Calculated properties

Crystal; Theory; Valence band step from CuGaS2 to BaS [eV]; Conduction band step from CuGaS2 to BaS [eV]
Fm-3m BaS(100) on I-42d CuGaS2(110); r2SCAN+rVV10 with HSE06 band edges; -0.912; -0.0305